First-principles data

crystal, system, theory, remark, gas-phase electronic component of the free-energy barrier at 25 °C [kJ mol⁻¹], continuum solvation contribution to the Gibbs energy of activation at 25 °C [kJ mol⁻¹], zero-point component ΔE_ZPE of the Gibbs activation energy at 25 °C [kJ mol⁻¹], thermal enthalpy correction to ΔG‡ (excluding ZPE) at 25 °C [kJ mol⁻¹], entropy correction (-TΔS) to the Gibbs activation energy at 25 °C [kJ mol⁻¹]
the aqueous cleavage of the Ga-O bond of Ga(OH)2(H2O)-OSi(OH)3 (a cluster model of a silicate of Ga) by acid hydrolysis with H3O⁺, "3 further explicit waters, etchant at 1 mol/L, hydrolysis", ωB97M-V/SMD//B3LYP-D4, "this method missed its lab check; the metal has fewer neighbors than in many solids, so may react far more easily than its film; the metal may hold too few waters; ωB97M-V's barriers on metals are below measured ones; forms with a further bridge, which can be much lower, were left out", -30.7, 61.3, -3.5, -3.2, 6.9
Ge-H cleavage reaction between the OH⁻ anion and SiGe in aqueous media (cluster model: GeH(SiH₃)₂-H), "3 additional explicit water molecules, 1 M etchant, direct pathway without adduct formation", ωB97M-V/SMD//B3LYP-D4, this method missed its lab check; ωB97M-V's barriers for Ge and SiGe are far above those from measured etch rates, 38.6, 41.1, -5.1, 0.8, 50.1
the aqueous cleavage of the Hf-O bond of Hf(OH)3-OY(OH)2(H2O) (a cluster model of doped or mixed HfO2) by HCl, "3 further explicit waters, etchant at 1 mol/L, its parts already together, a path on which the metal first binds the new group", ωB97M-V/SMD//B3LYP-D4, "this method missed its lab check; the metal has fewer neighbors than in many solids, so may react far more easily than its film; the metal may hold too few waters; ωB97M-V's barriers on metals are below measured ones; forms with a further bridge, which can be much lower, were left out", 21.5, 52.6, 2.9, -4.2, 7.0
"aqueous-phase reaction SiH₂(SiH₃)-SiH₃ + HF in the presence of HCl (Si–Si cleavage, Si cluster model)", "microsolvated by 3 additional H2O, c(preassociated etchant) = 1 mol/L, direct path without an adduct", ωB97M-V/SMD//B3LYP-D4, this method missed its lab check, 97.9, -20.0, 4.3, 1.5, 48.8
"Ge-Si scission by HF with HOAc (aqueous, SiGe modeled as the cluster GeH₂(SiH₃)-SiH₃)", "microsolvated by 3 additional H2O, c(preassociated etchant) = 1 mol/L, direct path without an adduct", ωB97M-V/SMD//B3LYP-D4, this method missed its lab check; ωB97M-V's barriers for Ge and SiGe are far above those from measured etch rates, 158.5, -33.7, -8.0, 3.9, 46.5
cleavage of the Si–O bond in the Zr silicate model cluster Si(OH)₃-OZr(OH)₃ by aqueous HF₂⁻, "associative pathway, 3 additional explicit waters, etchant concentration 1 mol/L", ωB97M-V/SMD//B3LYP-D4, "this method missed its lab check; the metal has fewer neighbors than in many solids, so may react far more easily than its film; the metal may hold too few waters; forms with a further bridge, which can be much lower, were left out", 65.8, -16.8, -6.1, -2.0, 4.9
Si-N cleavage reaction in silicon nitride wet etching by aqueous OH⁻ (model cluster Si(NHSiH₃)₂F-NHSiH₃), "associative pathway, 3 additional explicit waters, etchant concentration 1 mol/L", ωB97M-V/SMD//B3LYP-D4, this method missed its lab check; ωB97M-V's Si-N barriers are far below those from measured etch rates, -80.5, 59.7, 11.7, -3.3, 62.5
the aqueous cleavage of the Si-N bond of Si(NHSiH3)(NH2)2-NHSiH3 (a cluster model of silicon nitride) by H3PO4, "3 further explicit waters, etchant at 1 mol/L, associative path", ωB97M-V/SMD//B3LYP-D4, "this method missed its lab check; probably overstates the barrier, as another protonated group would leave first; ωB97M-V's Si-N barriers are far below those from measured etch rates", 96.5, -41.1, -8.4, -6.3, 13.4